Within DFT (PBEsol), Au2SiS3 (Cmc2_1) is found to have a transverse acoustic velocity vT in polycrystalline form of 1.187 km/s and a Debye characteristic temperature from elastic data of 137.8 K. Within DFT (PBEsol), B2Al2NAs2P (P1) is found to have a transverse acoustic velocity vT in polycrystalline form of 4.398 km/s and a Debye characteristic temperature from elastic data of 601.9 K. Within DFT (PBEsol), SnHfO3 (P2_1/m) is found to have a transverse acoustic velocity vT in polycrystalline form of 2.644 km/s and a Debye characteristic temperature from elastic data of 361.5 K. Ta8MnMo (P-1) was studied in hybrid DFT (HSE06), where its transverse acoustic velocity vT in polycrystalline form equals 2.299 km/s and its Debye characteristic temperature from elastic data equals 297.9 K. Within HSEsol, SrPdH4 (Immm) is found to have a transverse acoustic velocity vT in polycrystalline form of 1.999 km/s and a Debye characteristic temperature from elastic data of 290.9 K. Li4CuNCl2 (Immm) was studied in HISS, where its transverse acoustic velocity vT in polycrystalline form equals 3.130 km/s and its Debye characteristic temperature from elastic data equals 416.0 K. Within DFT (r2SCAN), Au2Al2SSe3 (C2) is found to have a transverse acoustic velocity vT in polycrystalline form of 1.566 km/s and a Debye characteristic temperature from elastic data of 181.3 K. Within rigid-ion Morse (force field), MgZn5O6 (P31m) is found to have a transverse acoustic velocity vT in polycrystalline form of 2.664 km/s and a Debye characteristic temperature from elastic data of 394.5 K.